Calculated properties

HSE06 hybrid DFT gives Ag5Cu3 in I4mm (-1% uniaxial strain along [100]) a mean atomic volume of 16 A^3/atom.
MACE-MPA-0 (machine-learned potential) gives tetragonal HfPd2NiGe2 in P-4m2 a formation energy per atom of -0.4 eV per atom.
PET-MAD-S 1.6 (machine-learned potential) predicts that MgBeHg4S6 in Cm has a formation energy per atom of -0.6 eV per atom.
SOGGA predicts that monoclinic ordered Ge0.5Sn0.5S0.25Te0.625Se0.125 in P2/m (+3% biaxial strain in the (001) plane) has a mean atomic volume of 26 A^3/atom.